Simulation summary

DFT-r2SCAN run on Ti7FeIn4N4 (space group P-6m2), far pair finished: closest separation of the Fe atom pair = 4.708 angstrom
DFT-r2SCAN run on Pt4In7Fe (space group Fd-3m), far pair finished: closest separation of the Fe atom pair = 5.494 angstrom
DFT-r2SCAN run on Mg6FePd5In2 (space group P1), close pair finished: closest separation of the Fe atom pair = 2.545 angstrom
DFT-r2SCAN run on Be7FeCu8 (space group Fd-3m), far pair finished: closest separation of the Fe atom pair = 4.694 angstrom
DFT-PBEsol run on Mn7FeAl8 (space group Cmmm), middle pair finished: closest separation of the Fe atom pair = 4.028 angstrom
DFT-r2SCAN run on Ti4Ag2Al9Fe (space group Cmmm), middle pair finished: closest separation of the Fe atom pair = 3.983 angstrom
DFT-r2SCAN run on Cd25Fe2S27 (space group Imm2), close pair finished: closest separation of the Fe atom pair = 3.542 angstrom